Calculated properties

| Formula | Space group | Case | Theory | Remark | Work function [eV] |
|---|---|---|---|---|---|
| V$_{5}$MoMn$_{4}$ | #123 | (110) surface plane, film thickness 8.1 Å | r2SCAN | - | 4.79 |
| TaNb$_{2}$W$_{3}$ | #123 | (110) surface plane, film thickness 9.1 Å | r²SCAN+SOC | - | 4.72 |
| CoPtNi2Al2 | P4mm | (110) surface, 8.0 Å film | SOGGA | - | 4.87 |
| Sc$_{2}$ZrIn | - | (100)-cut slab, t$_{film}$ ≈ 13 Å, surface ∥ parent {110}_tet, Er replacing the outermost Sc | PBEsol | - | 3.23 |
| AuSn$_{3}$Sb | #14 | (010) surface plane, film thickness 8.9 Å | PBEsol | - | 4.15 |
| Au$_{3}$Ag$_{7}$ | #12 | (110) surface plane, film thickness 7.8 Å | LDA | - | 4.52 |
| HfNbSn | #139 | (001) surface plane, film thickness 7.6 Å | HSE06 | - | 3.86 |
| CaMgPt2Al | I-4m2 | (100) surface, 12.3 Å film | HSE06 | - | 3.62 |
| ordered Hf$_{0.8}$Zr$_{0.2}$S$_{1.6}$Te$_{0.4}$ | - | Cl dopant on a S site (site 2 of 4) in a sheet, substitution level 1/24 | HSE06 | - | 4.81 |
| MgMnP | #129 | (100) surface plane, film thickness 7.4 Å | r2SCAN | - | 4.33 |
| V$_{3}$Zn$_{2}$N | #213 | (001) surface plane, film thickness 6.5 Å | r2SCAN | - | 4.06 |
| Ag$_{8}$Cu | #148 | (0001) surface plane, film thickness 6.9 Å | LDA | doubtful | 4.96 |
| CuAl$_{5}$ | - | (110)-cut slab, around 9 Å thick, {111} surface in the parent cubic setting, substitutional Ga on the outermost Al sites | LDA | - | 4.27 |
| MnIr$_{5}$ | - | (010)-cut slab, approx. thickness 11 Å, Pt instead of the outermost Ir | vdW-DF-cx | - | 5.24 |
| MgRhSb | #216 | (110) surface plane, film thickness 8.7 Å | r2SCAN | - | 4.15 |
| TiNbMo2N4 | P-6m2 | (11-20) surface, 7.1 Å film | HISS | - | 3.82 |
| Zr2CoGe | P21/m | (001) surface, 20.6 Å film | PBEsol | - | 3.01 |
| Pd$_{3}$Au$_{3}$Ag | #176 | (0001) surface plane, film thickness 11.7 Å | r2SCAN | - | 5.22 |
| BaSrCuGe | #160 | (11-20) surface plane, film thickness 6.5 Å | HSE06 | - | 2.62 |
| Ba$_{2}$Pt$_{6}$SiAs | #166 | (11-20) surface plane, film thickness 13.4 Å | rev-vdW-DF2 | - | 4.46 |
| Fe$_{4}$Co$_{3}$Pd | #139 | (100) surface plane, film thickness 7.7 Å | r2SCAN | - | 4.82 |
| Mg$_{5}$Cu | - | (10-10)-cut slab, t$_{film}$ ≈ 9 Å, surface ∥ parent {11-20}_hex, Zn replacing the outermost Mg | r2SCAN | - | 4.16 |
| MgInSnBi | #99 | (110) surface plane, film thickness 12.2 Å | HSE06 | doubtful: the cells may differ in a second way, such as a distortion that only some of them made, so their differences needn't come from the stated change | 3.99 |
| SrCa8Pd6 | R-3 | (0001) surface, 12.0 Å film | PBEsol | - | 2.58 |
| Ta$_{5}$Ni$_{8}$ | #166 | (10-11) surface plane, film thickness 12.2 Å | r2SCAN | - | 4.58 |
| Nb$_{2}$Ru$_{3}$In | #123 | (110) surface plane, film thickness 9.0 Å | HSE06 | - | 4.59 |
| NiGe | P4/nmm | (001) surface, 9.6 Å film | PBEsol | doubtful: the k-mesh, or the interpolation on it, may be too coarse | 4.63 |
| MgPt$_{2}$In | - | (100)-cut slab, t$_{film}$ ≈ 8 Å, surface ∥ parent {110}_tet, Sn replacing the outermost In | optB86b-vdW | - | 4.37 |
| ScIrBi | #216 | (110) surface plane, film thickness 4.5 Å | LDA | - | 4.02 |
| Hf$_{2}$IrAl$_{3}$ | #194 | (10-10) surface plane, film thickness 9.0 Å | LDA | - | 3.69 |
| V$_{2}$CrMn | #225 | (110) surface plane, film thickness 4.0 Å | vdW-DF2 | - | 4.78 |
| K$_{2}$Ni$_{3}$Se$_{4}$ | #70 | (010) surface plane, film thickness 7.8 Å | HSE06 | - | 4.50 |